Simulation summary

tetragonal Lu2Au2In [P4/mbm], (101) single crystal, transport along [010], fully diffuse surface scattering (p = 0) by RPBE + a Boltzmann size-effect model (remark: not checked against measurements; its bulk resistivity comes from a calculation that missed its lab check; the phonons aren't converged; the lattice has imaginary phonons at 295 K in one or more functionals) → thin-film resistivity at 295 K and 5 nm thickness 71.5 micro-ohm cm, thin-film resistivity at 295 K and 10 nm thickness 63.1 micro-ohm cm, thin-film resistivity at 295 K and 20 nm thickness 59.0 micro-ohm cm
CaAg2 [Imma], (010) top surface, current in that plane and perpendicular to [100], single crystal with fully diffuse surfaces by r²SCAN + a Boltzmann size-effect model (remark: not checked against measurements; its bulk resistivity comes from a calculation that missed its lab check) → thin-film resistivity at 295 K and 5 nm thickness 20.6 micro-ohm cm, thin-film resistivity at 295 K and 10 nm thickness 14.6 micro-ohm cm, thin-film resistivity at 295 K and 20 nm thickness 11.3 micro-ohm cm
orthorhombic YCoSi2 [Cmcm], (100)-oriented single crystal, current in the (100) plane at 90° to [001], completely diffuse boundary scattering at the surfaces by r²SCAN + a Boltzmann size-effect model (remark: not checked against measurements; its bulk resistivity comes from a calculation that missed its lab check) → thin-film resistivity at 295 K and 5 nm thickness 113 micro-ohm cm, thin-film resistivity at 295 K and 10 nm thickness 93.5 micro-ohm cm, thin-film resistivity at 295 K and 20 nm thickness 83.4 micro-ohm cm
LiIr3 [Imm2], (010) top surface, current in that plane and perpendicular to [100], single crystal with fully diffuse surfaces by r²SCAN + a Boltzmann size-effect model (remark: not checked against measurements; its bulk resistivity comes from a calculation that missed its lab check) → thin-film resistivity at 295 K and 5 nm thickness 22.8 micro-ohm cm, thin-film resistivity at 295 K and 10 nm thickness 20.2 micro-ohm cm, thin-film resistivity at 295 K and 20 nm thickness 18.7 micro-ohm cm